DFT results

Crystal  System  Method  Remark  Energy barrier with respect to the adsorbed state [eV]  Apparent activation energy relative to the separated reactants [eV]
methylated amorphous SiO₂ as a model for SiOCH, with 2.8 Si–CH₃ nm⁻² and 1.4 OH nm⁻²  reaction O-H* + HfI4 → O-HfI3* + HI, 1.45 nm² of surface per supercell  r2SCAN+rVV10  this method missed its lab check on barriers; one patch of a glass that a learned potential made; the slab may have a lower form  0.55  -0.37